CdHgZnTe3 in P3m1, (11-20) surface, 6.7 Å film by DFT (LDA) → ionization energy 5.32 eV
W3MoS4Te4, Se incorporated on the S sublattice (site 2 of 2) in a sheet, site fraction 1/12 by HISS → ionization energy 5.56 eV
Sc4GeO8 in C2/m, (100) surface, 10.1 Å film by DFT (LDA) → ionization energy 8.58 eV
Ag4SiSe4 in Cm, (010) surface, 17.6 Å thin film by vdW-DF-cx → ionization energy 5.43 eV
RbK4F5 in C2/m, (010) surface, 7.6 Å thin film by DFT (r2SCAN) → ionization energy 5.85 eV
Sc2CrH6 in Fm-3m, (111) surface, 3.7 Å film by DFT (LDA) → ionization energy 3.47 eV
SrCaMgP2, (110) film, about 8 Å thick (on the ordered crystal's own axes) by DFT (LDA) → ionization energy 3.29 eV
YNbO4 in P2/c, (010) surface, 16.2 Å thin film by DFT (LDA) → ionization energy 7.12 eV
KNaCd2Sb2 in P-3m1, (11-20) surface, 7.2 Å thin film by hybrid DFT (HSE06) → ionization energy 4.15 eV
MgCd3S2Se2 in R3m, (11-20) surface, 6.3 Å film by r2SCAN+D3(BJ)-ATM → ionization energy 6.03 eV
PdTeO3 in P21/m, sheet, 1 layer by r2SCAN+rVV10 → ionization energy 4.78 eV
CuAlF6 in R-3, (11-20) surface, 4.8 Å film by DFT (r2SCAN) → ionization energy 10.42 eV
Ga2Al3P5 in R3m, (11-20) surface, 3.9 Å thin film by hybrid DFT (HSE06) → ionization energy 6.37 eV
TiS2 in P6_3mc, 2D form, 2L by r2SCAN+D3(BJ) (remark: doubtful) → ionization energy 6.08 eV
N2S3Cl2 in P2_1, 2D form, 2L by r2SCAN+D4 (remark: doubtful) → ionization energy 5.99 eV
SnS in I4/m, (110) surface, 11.8 Å thin film by DFT (r2SCAN) → ionization energy 5.51 eV; vs measured: SnS (Pnma): ionisation energy 4.71 eV (single crystal, 300 K, XPS)
Hf2S3Se in Pm, sheet, 3 layers by GAM (remark: doubtful) → ionization energy 5.76 eV
In4P3Sb in R3m, (11-20) surface, 4.3 Å thin film by DFT (LDA) → ionization energy 5.43 eV
Cd5SSeTe3 in Cm, (010) surface, 6.7 Å thin film by DFT (PBEsol) → ionization energy 5.45 eV
YAl3O6, (100) film, about 10 Å thick (on the ordered crystal's own axes) by DFT (PBEsol) → ionization energy 5.13 eV
YZnSbO in P4/nmm, (100) surface, 4.0 Å thin film by DFT (r2SCAN) → ionization energy 3.64 eV
Tl2GeF6 in Fm-3m, (110) surface, 12.0 Å thin film by r2SCAN-L → ionization energy 7.80 eV
NaCdAs in F-43m, (110) surface, 18.4 Å film by DFT (PBEsol) → ionization energy 3.60 eV
FeWO4Cl in P4/nmm, 2D form, 2L by PBEsol+U (remark: not the ground state) → ionization energy 8.23 eV